Simulation summary

Task: estimate the r²SCAN+U+rVV10 result for HoCoFeCl7 in C2, no. 5.
Answer: ρ 3.88 g/cm³ and formation energy ΔE_cp relative to the most competing phases 9 meV per atom

Task: estimate the r²SCAN+U result for Cu2VO3 in Amm2, no. 38.
Answer: ρ 5.79 g/cm³, formation energy ΔE_cp relative to the most competing phases 147 meV per atom and DOS at the Fermi level 0.14 per eV per atom

Q: What does r²SCAN+U give for Cu3WO5 in Pmmm, no. 47?
A: The ρ is 6.78 g/cm³, the formation energy ΔE_cp relative to the most competing phases is 188 meV per atom and the DOS at the Fermi level is 0.20 per eV per atom.

Task: estimate the GGA-PBEsol result for BaCoPd4 in P-6m2, no. 187.
Answer: ρ 9.48 g/cm³, formation energy ΔE_cp relative to the most competing phases 162 meV per atom and DOS at the Fermi level 1.14 per eV per atom

Q: What does r²SCAN+D4 give for Bi2ZnTiO6 in R3, no. 146?
A: The ρ is 8.26 g/cm³ and the formation energy ΔE_cp relative to the most competing phases is 28 meV per atom.

Task: estimate the r²SCAN+rVV10 result for Pt4CuSb3 in C2/m.
Answer: ρ 13.37 g/cm³, formation energy ΔE_cp relative to the most competing phases 35 meV per atom, cohesive energy 4.96 eV/atom and DOS at the Fermi level 0.43 per eV per atom

Q: What does r²SCAN give for YMo4N5 in Pbcm, no. 57?
A: The ρ is 7.43 g/cm³, the formation energy ΔE_cp relative to the most competing phases is 19 meV per atom, the cohesive energy is 5.89 eV/atom and the DOS at the Fermi level is 0.25 per eV per atom.

Task: estimate the r²SCAN result for SrZnGa2S5 in P1.
Answer: ρ 3.57 g/cm³ and formation energy ΔE_cp relative to the most competing phases 68 meV per atom

Q: What does r²SCAN+rVV10 give for Y8CoRhPd6Sb8 in F-43m, no. 216?
A: The ρ is 7.42 g/cm³, the formation energy ΔE_cp relative to the most competing phases is 43 meV per atom, the cohesive energy is 5.09 eV/atom and the DOS at the Fermi level is 0.26 per eV per atom.

Task: estimate the r²SCAN result for Nb7Al in Pm-3, no. 200 (no spin).
Answer: ρ 7.86 g/cm³, cohesive energy 6.19 eV/atom and DOS at the Fermi level 0.90 per eV per atom

Task: estimate the r²SCAN result for YTiN2 in P1, no. 1.
Answer: ρ 5.55 g/cm³, formation energy ΔE_cp relative to the most competing phases 69 meV per atom, cohesive energy 6.48 eV/atom and DOS at the Fermi level 0.21 per eV per atom

Task: estimate the r²SCAN+rVV10 result for Ti3Te7 in C2/m, no. 12.
Answer: ρ 6.02 g/cm³, formation energy ΔE_cp relative to the most competing phases 10 meV per atom, cohesive energy 3.97 eV/atom and DOS at the Fermi level 0.37 per eV per atom

Task: estimate the r²SCAN result for KBe5Al4B11O28 in P2, no. 3.
Answer: ρ 3.23 g/cm³, formation energy ΔE_cp relative to the most competing phases -23 meV per atom and cohesive energy 6.56 eV/atom

Q: What does r²SCAN give for Si3BN5 in P-62c, no. 190?
A: The ρ is 3.02 g/cm³, the formation energy ΔE_cp relative to the most competing phases is 60 meV per atom and the cohesive energy is 6.15 eV/atom.

Task: estimate the r²SCAN+rVV10 result for Pd4Ag2Hg8Cd4S3 in P-4m2, no. 115.
Answer: ρ 10.47 g/cm³, cohesive energy 2.38 eV/atom and DOS at the Fermi level 0.224 per eV per atom

Q: What does r²SCAN give for Li5Fe2N4 in I222, no. 23?
A: The ρ is 3.19 g/cm³, the formation energy ΔE_cp relative to the most competing phases is 38 meV per atom and the cohesive energy is 3.79 eV/atom.

Q: What does r²SCAN+U give for FrFe2Cl7 in P2/c, no. 13?
A: The ρ is 3.46 g/cm³ and the formation energy ΔE_cp relative to the most competing phases is 20 meV per atom.

Q: What does r²SCAN+rVV10 give for CuHg3AlO5 in P2_1/c, no. 14?
A: The ρ is 9.45 g/cm³, the formation energy ΔE_cp relative to the most competing phases is 43 meV per atom and the cohesive energy is 3.62 eV/atom.

Task: estimate the r²SCAN result for MgB12H9 in Cm.
Answer: ρ 1.05 g/cm³ and cohesive energy 4.66 eV/atom

Task: estimate the r²SCAN result for SrCaMoO5 in I4/mmm.
Answer: ρ 4.32 g/cm³, formation energy ΔE_cp relative to the most competing phases 276 meV per atom and cohesive energy 5.57 eV/atom

Q: What does r²SCAN give for RuB3 in P2_1/m, no. 11?
A: The ρ is 6.61 g/cm³, the formation energy ΔE_cp relative to the most competing phases is 95 meV per atom, the cohesive energy is 6.36 eV/atom and the DOS at the Fermi level is 0.27 per eV per atom.

Task: estimate the r²SCAN result for AlNb3O6 in P-62m, no. 189.
Answer: ρ 5.92 g/cm³, formation energy ΔE_cp relative to the most competing phases 146 meV per atom and cohesive energy 6.61 eV/atom

Task: estimate the r²SCAN+U result for Ga4Ti3O12 in P1, no. 1 (no spin).
Answer: ρ 4.78 g/cm³

Q: What does r²SCAN give for Ba2SnO3 in P2_1/c, no. 14?
A: The ρ is 5.52 g/cm³, the formation energy ΔE_cp relative to the most competing phases is 47 meV per atom and the cohesive energy is 5.05 eV/atom.